{"formula": "RuNiAl₄", "sg": "R3̄m, No. 166", "case": "point defect Pd(Ru), 1 in 4", "xc": "DFT-PBEsol", "density of states within about 0.4 eV of the Fermi level [states/eV per atom]": 0.470}
{"formula": "BaSr4O5", "sg": "Immm", "xc": "HSE06@PBE", "theoretical smallest direct gap [eV]": 4.115}
{"formula": "α-tin", "sg": "Fd3̄m, No. 227", "case": "point defect Cuᵢ⁰, 32-atom cell", "xc": "DFT-PBEsol", "largest shift of a host atom [Å]": 0.039}
{"formula": "NaY₂ScS₄", "sg": "C2/m, No. 12", "case": "(010) face, 3.9 Å film", "xc": "PET-MAD-S 1.6 (machine-learned potential)", "surface energy [J/m²]": 0.93}
{"formula": "NaLiTaNbO₆", "sg": "R3, No. 146", "xc": "DFT-PBEsol", "static dielectric constant": 47.9}
{"formula": "FeS", "sg": "P4/nmm", "case": "neutral S vacancy, 32-atom cell, Fe-rich", "xc": "PET-OMat-S (machine-learned potential)", "remark": "doubtful: it includes the strain energy of another functional's geometry", "formation energy [eV]": 2.96}
{"formula": "molybdenum(VI) oxide-II", "sg": "P2₁/m, No. 11", "case": "point defect Nb(Mo), 1 in 8", "xc": "rev-vdW-DF2", "substitution energy [eV]": -0.23}
{"formula": "3C-aluminum nitride", "case": "(110) face, 9.3 Å film", "xc": "PBEsol+D3", "remark": "doubtful: it includes the strain energy of another functional's geometry", "surface energy [J/m²]": 2.83}
{"formula": "NiAs-type PtSn", "case": "point defect V(Sn)⁰, 32-atom cell", "xc": "DFT-r2SCAN", "mean outward shift of the defect site's first shell of neighbours [Å]": 0.056, "largest shift of a host atom [Å]": 0.077}
{"formula": "Pt4SeS5Te2", "case": "sheet", "xc": "PBE+D3(BJ)", "mean distance to the nearest neighbour [Å]": 2.472, "height between the outermost atoms [Å]": 7.713, "lattice constant a [Å]": 3.702, "lattice constant b [Å]": 6.409, "mean distance from Se to its 3 nearest neighbours [Å]": 2.510, "mean distance from S to its 3 nearest neighbours [Å]": 2.447}
{"formula": "T′-phase neodymium cuprate", "case": "(100) face, 3.9 Å film", "xc": "DFT-PBE", "surface energy [J/m²]": 0.89}
{"formula": "Ge₂SiN₄", "sg": "I4̄2d, No. 122", "case": "point defect In(Ge), 1 in 8", "xc": "DFT-r2SCAN", "lattice constant a [Å]": 6.821, "lattice constant c [Å]": 6.645, "mean distance from the doped site to its 4 nearest neighbours [Å]": 2.083, "change in volume per atom [%]": 3.368}